| crystal | space group | functional | ΔE(VB1–VB2) [eV] |
|---|---|---|---|
| RbTlSO4 | Cmcm | DFT (r2SCAN) | 0.69 |
| Cs6Po2Se | Immm | r2SCAN+rVV10 | 0.00 |
| Cs3Pb2PaS6 | C2/m | r2SCAN+rVV10 | 0.53 |
| Na2Rh2GeS6 | C2/m | DFT (r2SCAN) | 0.01 |
| CuInSiS4 | I-4 | DFT (r2SCAN) | 0.00 |
| Rb2Re3Se6 | C2/c | r2SCAN+rVV10 | 0.00 |
| SrHfSiO5 | C2/c | DFT (r2SCAN) | 0.03 |
| LaTaN3 | C2/m | DFT (r2SCAN) | 1.09 |
| Rb3YTa2O8 | P-3m1 | DFT (r2SCAN) | 0.00 |
| Cs2MgBr3Cl | Immm | r2SCAN+rVV10 | 0.03 |
| Rb2CuAuF8 | Immm | DFT (r2SCAN) | 0.08 |
| CsBr3 | Pnma | r2SCAN+rVV10 | 0.00 |
| Rb2CaCdAs2 | P-4m2 | r2SCAN+rVV10 | 0.00 |
| Rb2SiF6 | Fm-3m | DFT (r2SCAN) | 0.00 |
| Ca2Ta2O7 | Cmc2_1 | DFT (r2SCAN) | 0.00 |
| LaRhTeO6 | P-31c | DFT (r2SCAN) | 0.00 |
| SrP3 | C2/m | DFT (r2SCAN) | 0.55 |
| ThZrN2Te | P2_1/m | DFT (r2SCAN) | 0.62 |
| K2TlInI4 | P2/m | r2SCAN+rVV10 | 0.56 |
| FrLa2CuS4 | Cmcm | r2SCAN+rVV10 | 0.00 |
| CsKAgBr3 | P2_1/m | r2SCAN+rVV10 | 0.00 |
| C13SbN2H11Br2 | Cm | r2SCAN+rVV10 | 0.66 |
| SrAuScS3 | Pnma | DFT (r2SCAN) | 0.00 |
| Cs2PtI2Cl4 | I4/mmm | r2SCAN+rVV10 | 0.22 |
| C10H12F8 | P2_1/c | r2SCAN+rVV10 | 0.00 |
| ordered Sn0.25Ge0.75Br2 | R-3m | r2SCAN+rVV10 | 0.32 |
| Pb3O(OH)2I2 | C2/m | DFT (r2SCAN) | 0.02 |
| Ba3Ga(BO3)3 | R-3 | DFT (r2SCAN) | 0.00 |
| C4H6N4O4 | P-1 | r2SCAN+rVV10 | 0.01 |
| Cs2TmLuO4 | P-3m1 | DFT (r2SCAN) | 0.00 |
| Sr7SnN6 | Pbcn | DFT (r2SCAN) | 0.00 |
| Rb3InI4 | Cmmm | r2SCAN+rVV10 | 0.95 |